{"formula": "BaB12H12", "sg": "P31c", "xc": "r2SCAN", "main Raman peak position [1/cm]": 2593, "area percentage of the strongest Raman peak": 26, "differential Raman cross section per unit volume of the strongest line [×10⁻⁹ per cm per sr]": 240, "total Raman scattering efficiency [×10⁻⁹ per cm per sr]": 950, "average electronic contribution to the dielectric constant": 2.82}
{"formula": "MgZnTi2O6", "sg": "R3", "xc": "r2SCAN", "main Raman peak position [1/cm]": 710, "area percentage of the strongest Raman peak": 37, "differential Raman cross section per unit volume of the strongest line [×10⁻⁹ per cm per sr]": 560, "total Raman scattering efficiency [×10⁻⁹ per cm per sr]": 1500, "average electronic contribution to the dielectric constant": 4.86}
{"formula": "P4ON6", "sg": "Pnnm, no. 58", "xc": "r2SCAN", "main Raman peak position [1/cm]": 555, "area percentage of the strongest Raman peak": 31, "differential Raman cross section per unit volume of the strongest line [×10⁻⁹ per cm per sr]": 88, "total Raman scattering efficiency [×10⁻⁹ per cm per sr]": 280, "average electronic contribution to the dielectric constant": 3.38}
{"formula": "Ca3Ga3NbSi2O14", "sg": "P321, no. 150", "xc": "r2SCAN", "main Raman peak position [1/cm]": 622, "area percentage of the strongest Raman peak": 23, "differential Raman cross section per unit volume of the strongest line [×10⁻⁹ per cm per sr]": 51, "total Raman scattering efficiency [×10⁻⁹ per cm per sr]": 220, "average electronic contribution to the dielectric constant": 3.36}
{"formula": "HfS3", "sg": "Cmcm, no. 63", "xc": "r²SCAN+rVV10 and r²SCAN", "main Raman peak position [1/cm]": 529, "area percentage of the strongest Raman peak": 61, "differential Raman cross section per unit volume of the strongest line [×10⁻⁹ per cm per sr]": 5700, "total Raman scattering efficiency [×10⁻⁹ per cm per sr]": 9200, "average electronic contribution to the dielectric constant": 6.60}
{"formula": "distorted-rutile NbO2", "sg": "I41/a, no. 88", "xc": "r2SCAN", "main Raman peak position [1/cm]": 777, "area percentage of the strongest Raman peak": 15, "differential Raman cross section per unit volume of the strongest line [×10⁻⁹ per cm per sr]": 40000, "total Raman scattering efficiency [×10⁻⁹ per cm per sr]": 260000, "average electronic contribution to the dielectric constant": 9.74, "experiment": "electronic permittivity 7.2 (low-temperature phase (distorted rutile), in the basal plane, 298 K, IR reflectance oscillator fit)"}
{"formula": "CdS", "sg": "R3m, no. 160", "xc": "r²SCAN+rVV10 and r²SCAN", "main Raman peak position [1/cm]": 236, "area percentage of the strongest Raman peak": 36, "differential Raman cross section per unit volume of the strongest line [×10⁻⁹ per cm per sr]": 58, "total Raman scattering efficiency [×10⁻⁹ per cm per sr]": 160, "average electronic contribution to the dielectric constant": 5.44, "experiment": "CdS (wurtzite, P63mc): electronic permittivity 5.31"}
{"formula": "Cu3TaSe3S", "sg": "R3m", "xc": "r2SCAN", "main Raman peak position [1/cm]": 259, "area percentage of the strongest Raman peak": 41, "differential Raman cross section per unit volume of the strongest line [×10⁻⁹ per cm per sr]": 1600, "total Raman scattering efficiency [×10⁻⁹ per cm per sr]": 4000, "average electronic contribution to the dielectric constant": 6.40}
{"formula": "SrHfTeO6", "sg": "P-31c, no. 163", "xc": "r2SCAN", "main Raman peak position [1/cm]": 688, "area percentage of the strongest Raman peak": 47, "differential Raman cross section per unit volume of the strongest line [×10⁻⁹ per cm per sr]": 240, "total Raman scattering efficiency [×10⁻⁹ per cm per sr]": 510, "average electronic contribution to the dielectric constant": 3.34}
{"formula": "Mg3Al14O24", "sg": "Cm, no. 8", "xc": "r2SCAN", "main Raman peak position [1/cm]": 189, "area percentage of the strongest Raman peak": 6, "differential Raman cross section per unit volume of the strongest line [×10⁻⁹ per cm per sr]": 1.5, "total Raman scattering efficiency [×10⁻⁹ per cm per sr]": 26, "average electronic contribution to the dielectric constant": 2.93}
{"formula": "Zn3Te2Se", "sg": "Cc, no. 9", "xc": "r²SCAN+rVV10 and r²SCAN", "main Raman peak position [1/cm]": 175, "area percentage of the strongest Raman peak": 23, "differential Raman cross section per unit volume of the strongest line [×10⁻⁹ per cm per sr]": 85, "total Raman scattering efficiency [×10⁻⁹ per cm per sr]": 380, "average electronic contribution to the dielectric constant": 7.43}
{"formula": "Heusler Ni2ZrIn", "xc": "r2SCAN", "main Raman peak position [1/cm]": 89}